Calculated properties

compound, system, functional, remark, result
"methylated amorphous SiO2 (a model of SiOCH), with 2.8 Si-CH3 and 1.4 OH per nm²", "reaction C3H9Si* + H2 → C3H10Si + H* at a full inhibitor layer of (dimethylamino)trimethylsilane (bound by SiMe3(NMe2) + H* → SiC3H9* + C2H7N; 0.7 per nm²), 1.45 nm² cell, gas at 10 Pa", transition-state theory on HSE06-D3(BJ)//r²SCAN+rVV10, r2SCAN+rVV10 missed its lab check on layers' densities and losses; one patch of a glass that a learned potential made; the slab may have a lower form, "activation energy of the reaction from the adsorbed state, from the local Arrhenius slope at 250 °C 2.59 eV; log10(k/s⁻¹) from the adsorbed state at 250 °C -16.1; log10(k_−1/s⁻¹) for the reverse step at 250 °C -4.0; Arrhenius activation energy for desorption of the gaseous product at 250 °C 0.46 eV; log10 of the first-order rate constant for desorption of the gaseous product in s⁻¹ at 250 °C 11.3; lg of the reactive collision probability at the surface at 250 °C -27.8"
"Cu (111), bare", "reaction benzaldehyde → C7H5O* + H* (by C-H scission), 0.88 nm² cell, gas at 10 Pa", transition-state theory on r²SCAN+rVV10, this method missed its lab check on sticking probabilities, "activation energy of the reaction from the adsorbed state, from the local Arrhenius slope at 250 °C 0.99 eV; base-10 logarithm of the Arrhenius A factor for reaction from the adsorbed precursor state in s⁻¹ at 250 °C 14.1; log10(k/s⁻¹) from the adsorbed state at 250 °C 4.5; log10(k_−1/s⁻¹) for the reverse step at 250 °C 8.8; lg of the reactive collision probability at the surface at 250 °C -3.0"